Crystal & Case & Functional & Remark & net spin within the atom's Voronoi cell [electrons] & Atomic p spin population ρ_p (PAW sphere) [electrons] & N_d↑ − N_d↓ in the atom's PAW sphere [electrons] \\
\hline
diamond cubic elemental silicon & (Vac_Si + Al_Si) complex, charge 0, spin 1/2, about C2h symmetry, nucleus: Si with 4 Si at 2.34 to 2.36 Å, 2.36 Å from the atom with the most spin, mean of 4 alike & DFT-HSE06 & sensitive to the k-mesh & 0.018 & 0.005 & 0.002 \\